First-principles data

Task: estimate the PBEsol on r2SCAN geometries result for Na on W's site in amorphous WSi2 (mean over sites) (remark: not checked against measurements; a learned potential made the glass; some hops don't start from their lowest state; some hops differ from the host atom's; only 1 site gave a value; sites were chosen for an easy hop of the host's atom).
Answer: binding energy to a neighbouring W vacancy (positive if they attract) 0.09 eV and activation energy of the vacancy hop relative to W's own (barrier difference less binding) -2.25 eV